First-principles data

Calculations on an Ag_Ti center in monoclinic Pd3Ti2 (C2/m, monoclinic) (1 out of 12) with PET-OMat-S (machine-learned potential) yield a substitution energy of 0.94 eV. With DFT-LDA, we obtain for rhombohedral GaZn3Y2La2 (R3m, rhombohedral) (remark: doubtful: it includes the strain energy of another functional's geometry) an energy of mixing from La4Zn3Ga and Y4Zn3Ga in the R-3m structure of 28.86 meV/atom.